Simulation summary

Calculations on Mg2RhZn3 (R-3m) with DFT (r2SCAN) yield a theoretical density of 6.15 g/cm3, an energy relative to the most stable decomposition products of -71 meV/atom, a cohesive energy of 2.61 eV per atom and a DOS at the Fermi level of 0.38 per eV per atom.